Calculated properties

r2SCAN+rVV10 gives the rhombohedral GeTe (11-20)/orthorhombic SrHfO3 (010) interface an ideal work of separation of 0.699 J m-2, a minimum interfacial distance of 1.90 Å and an interface dipole of 1.17 eV.

r2SCAN+rVV10 gives the tetragonal YPO4 (110)/cubic LaP (100) interface an ideal work of separation of 0.671 J m-2, a minimum interfacial distance of 2.47 Å and an interface dipole of 0.500 eV.

r2SCAN+rVV10 gives the cubic AlP (110)/TiO2 (112) [I41/amd] interface, coincidence cell 2 an ideal work of separation of 1.05 J m-2, a minimum interfacial distance of 1.69 Å and an interface dipole of -0.335 eV.

r2SCAN+rVV10 predicts that the hexagonal Zr (0001)/rhombohedral GaGeTe (0001) interface, coincidence cell 2 has a minimum interfacial distance of 2.84 Å and an interface dipole of -0.152 eV.

r2SCAN+rVV10 gives the cubic SiGe (110)/cubic ScAuSn (110) interface an ideal work of separation of 2.08 J m-2, a minimum interfacial distance of 2.46 Å and an interface dipole of 0.518 eV.

r2SCAN+rVV10 gives P-3m1 Ta2C(10-10) on C2/m Ta2Te3(20-1) an ideal work of separation of 1.73 J m-2, a minimum interfacial distance of 2.72 Å and a work function of Ta2C minus that of Ta2Te3 of -1.02 eV.

r2SCAN+rVV10 predicts that orthorhombic perovskite-type LaInO3 (001) covered by Ir (111) has a metal–substrate distance of 1.74 Å.

r2SCAN+rVV10 with HSE06 band edges gives cubic CuI (100) contacted by W (110) [Im-3m] (remark: this method failed a lab check: a barrier's change between two metals on one substrate) an n-type Schottky barrier height of 1.98 eV and a p-type Schottky barrier height of 0.573 eV.